{"formula": "Sc4Co7Ge6", "sg": "Im-3m", "xc": "DFT (r2SCAN)", "average linear thermal expansion coefficient at 100 K [×10⁻⁶ K⁻¹]": 6.4, "average linear thermal expansion coefficient at 200 K [×10⁻⁶ K⁻¹]": 10.3, "average linear thermal expansion coefficient at 300 K [×10⁻⁶ K⁻¹]": 11.5, "average linear thermal expansion coefficient at 400 K [×10⁻⁶ K⁻¹]": 12.0, "average linear thermal expansion coefficient at 500 K [×10⁻⁶ K⁻¹]": 12.2, "average linear thermal expansion coefficient at 700 K [×10⁻⁶ K⁻¹]": 12.5}
{"formula": "tetragonal Tl2CdSnTe4", "sg": "I-42m, No. 121", "xc": "HSE06 with spin–orbit coupling", "intrinsic electrical conductivity in the a direction divided by the relaxation time at 600 K [×10¹⁸ per Ω m s]": 0.0088, "intrinsic electrical conductivity in the a direction divided by the relaxation time at 900 K [×10¹⁸ per Ω m s]": 0.14, "undoped electrical conductivity over relaxation time along the c axis at 600 K [×10¹⁸ per Ω m s]": 0.0059, "undoped electrical conductivity over relaxation time along the c axis at 900 K [×10¹⁸ per Ω m s]": 0.097}